- Zn$_6$Au$_4$La (#187): DFT (r2SCAN) enthalpy of formation -0.42 eV per atom
- Cu24Al7Si (Imm2): DFT (r2SCAN) enthalpy of formation -0.18 eV per atom
- MgCa$_7$Ge$_{16}$O$_{40}$ (#8): r2SCANh enthalpy of formation -2.27 eV per atom
- Ti$_{16}$C$_5$N$_3$ (#8): DFT (r2SCAN) enthalpy of formation -0.99 eV per atom
- MgAsSe$_3$ (#12): r2SCAN+rVV10 enthalpy of formation -0.61 eV per atom
- HfTa2Se6 (C2/m): r2SCAN+D4 enthalpy of formation -1.10 eV per atom
- WCaSr$_2$O$_6$ (#14): r2SCAN+rVV10 enthalpy of formation -3.11 eV per atom
- GaCu$_2$Fe$_2$ (#166): DFT (r2SCAN) enthalpy of formation 0.01 eV per atom